{"compound": "Li3AgI4", "space_group": "Pmn2_1, orthorhombic", "method": "r2SCAN+rVV10", "density [g/cm³]": 4.05, "energy above competing phases [meV/atom]": 8, "cohesive energy [eV/atom]": 2.81}
{"compound": "RbBi2F7", "space_group": "Pmmn, orthorhombic", "method": "r2SCAN+rVV10", "density [g/cm³]": 7.27, "energy above competing phases [meV/atom]": 40, "cohesive energy [eV/atom]": 3.94}
{"compound": "EuZnH4", "space_group": "I41/a", "method": "DFT-r2SCAN", "density [g/cm³]": 5.23, "energy above competing phases [meV/atom]": 40, "cohesive energy [eV/atom]": 2.53}
{"compound": "LiFeSi2O6", "space_group": "C2/c, monoclinic", "method": "DFT-r2SCAN", "density [g/cm³]": 3.40, "energy above competing phases [meV/atom]": 10, "cohesive energy [eV/atom]": 5.86}
{"compound": "Cs2FeO3", "space_group": "Cmcm, orthorhombic", "method": "r2SCAN+U", "density [g/cm³]": 5.29}
{"compound": "Ba2Cr2N5", "space_group": "I213", "method": "DFT-r2SCAN", "density [g/cm³]": 4.99, "energy above competing phases [meV/atom]": 100, "cohesive energy [eV/atom]": 4.69, "states at Fermi level [per eV per atom]": 0.36}
{"compound": "KCu2Te2", "space_group": "Pnnm, orthorhombic", "method": "r2SCAN+rVV10", "density [g/cm³]": 4.78, "energy above competing phases [meV/atom]": 153, "cohesive energy [eV/atom]": 3.18, "states at Fermi level [per eV per atom]": 0.51}
{"compound": "Fe2IrSi", "space_group": "P4/nmm, tetragonal", "method": "DFT-r2SCAN", "density [g/cm³]": 11.43, "energy above competing phases [meV/atom]": -22, "cohesive energy [eV/atom]": 5.68, "states at Fermi level [per eV per atom]": 0.25}
{"compound": "Na4CuO2I2", "space_group": "Ibam", "method": "DFT-r2SCAN", "density [g/cm³]": 3.42, "cohesive energy [eV/atom]": 3.11}
{"compound": "NaCo3Se6", "space_group": "P-31m, trigonal", "method": "DFT-r2SCAN", "density [g/cm³]": 5.15, "energy above competing phases [meV/atom]": 27, "cohesive energy [eV/atom]": 3.50, "states at Fermi level [per eV per atom]": 0.48}
{"compound": "GdZnAl", "space_group": "P6_3/mmc, hexagonal", "method": "DFT-r2SCAN", "density [g/cm³]": 6.59, "energy above competing phases [meV/atom]": 16, "cohesive energy [eV/atom]": 3.50, "states at Fermi level [per eV per atom]": 0.43}
{"compound": "Ti2FeRhSb2", "space_group": "R3m, rhombohedral", "method": "DFT-r2SCAN", "density [g/cm³]": 7.48, "energy above competing phases [meV/atom]": 21, "cohesive energy [eV/atom]": 4.73, "states at Fermi level [per eV per atom]": 0.34}